Simulation summary

compound  symmetry  case  functional  p-type Seebeck coefficient magnitude predicted by that model for 10¹⁸ carriers/cm³ [uV/K]  hole density-of-states effective mass (HSE06 bands) [m₀]
NaZnP  F-43m  carriers: holes  PBEsol, with HSE06's band energies  550  1.41